Calculated properties

At the DFT-r2SCAN level, a (110) slab of ScInN$_2$ (P4/mmm) (film thickness 9.1 Å) shows an ionization potential of 3.88 eV.

At the DFT-PBE level, a neutral W-on-Nb antisite in a sheet of NbWS$_4$ (36-atom host supercell, chemical potentials taken from the elemental phases) shows a formation energy of 0.65 eV.